Within r2SCAN+rVV10, BaMo3Te3 (barium molybdenum telluride) (P63/m) is found to have a DOS at the Fermi level of 0.42 per eV per atom.
intermetallic Hf2VAl (P4/mmm) was studied in r²SCAN, where its DOS at the Fermi level equals 0.46 per eV per atom.
intermetallic Hf3Zn (Pm-3m) was studied in r²SCAN, where its DOS at the Fermi level equals 0.57 per eV per atom.
Within r²SCAN, intermetallic Rh2Pd3Pt2 (P-1) is found to have a DOS at the Fermi level of 1.13 per eV per atom.
Mo12PtGe3 (Pmmm) was studied in r²SCAN, where its DOS at the Fermi level equals 0.45 per eV per atom.
intermetallic Co2FeAl (Fm-3m) was studied in r²SCAN, where its DOS at the Fermi level equals 0.23 per eV per atom.
Within r²SCAN, 6H-Ba3EuO9Ru2 is found to have a DOS at the Fermi level of 0.37 per eV per atom.
Zr6SiTe2 (P-62m) was studied in r²SCAN, where its DOS at the Fermi level equals 0.75 per eV per atom.
Within r²SCAN, Y6IrIn2 (Amm2) is found to have a DOS at the Fermi level of 0.86 per eV per atom.
Within r²SCAN, BaSi (barium silicide) (Cmcm) is found to have a DOS at the Fermi level of 0.38 per eV per atom.
intermetallic Ba2Mg3Sn4 (C2/m) was studied in r²SCAN, where its DOS at the Fermi level equals 0.30 per eV per atom.
Within r²SCAN, intermetallic Sc2ZrCu3 (Cmmm) is found to have a DOS at the Fermi level of 0.74 per eV per atom.